Ti5V3C2N2 (010) surface [Cm], thickness t = 3.4 Å | PBEsol+DMFT | largest lasting moment of a d shell in the paramagnet 0.663 μB | largest instantaneous moment of a d shell 1.993 μB | mass enhancement of the quasiparticles 1.335
TiMnFe4 [F-43m] | PBEsol+DMFT | largest lasting moment of a d shell in the paramagnet 3.557 μB | largest instantaneous moment of a d shell 3.717 μB